First-principles data

Formula & Symmetry & System & Functional & Result \\
\hline
CoPt2 & Cmcm & double counting: fixed, bands: r2scan, kelvin: 600 & r2SCAN+DMFT at 600 K with a fixed double counting & resistivity's change with a tenth of the assumed scattering rate 22 %; paramagnet's electronic thermal conductivity at 600 K by DMFT 34.0 W/(m K) \\
Ti2Os4ZnSi & R-3m & - & DFT (r2SCAN) & volume 13.8 Å³/atom \\
LiMoO2 & I4_1/amd & - & r2SCAN+U & bulk modulus 136 GPa \\
CdBe4Te5 & P-4m2 & - & r2SCAN+rVV10 & volume 24.7 Å³/atom \\
Zr9S & Fddd & - & DFT (r2SCAN) & volume 22.2 Å³/atom \\
SrMn(CO3)2 & R-3 & - & r2SCAN+U & lowest optical vibration 65 cm⁻¹ \\
defect chalcopyrite ZnGa2Te4 (102) & - & - & r2SCAN+rVV10 & surface energy 0.52 J/m2 \\
LiCaYPd2 & Pnma & - & DFT (r2SCAN) & resistivity at 300 K of a square wire 8 nm wide in r2SCAN 59.0 μΩ cm \\
PdCuGe (10-11) & P-62m & - & DFT (r2SCAN) & surface energy 0.88 J/m2 \\
Ga2Ge3Se & I-4m2 & - & r2SCAN+rVV10 & volume 23.2 Å³/atom \\
NaLiSn2Br3Cl3 & R3 & - & r2SCAN+rVV10 & energy of formation -1.37 eV/atom \\
InGaSe3 & R3m & - & evGW0 from r2SCAN & least direct gap by evGW0 1.61 eV \\
Ag3Sn2Ge3P6 & I-43m & temperature: 900, bands: hse06, carriers: electrons, doping: 19 & phonons at Γ and the response to a field (r2SCAN) & static permittivity, as AMSET was given it 23.7; polar phonon's effective energy 16 meV \\
Sc2Hf2C2NCl2 & P-3m1 & - & DFT (r2SCAN) & volume 15.4 Å³/atom \\
Mo2GeSiAs2 & Cm & - & DFT (r2SCAN) & net moment 0.00 μB/atom \\
NiZnAl4 & P4/mmm & (101) surface, no spin & DFT (r2SCAN) & surface energy 1.22 J/m2 \\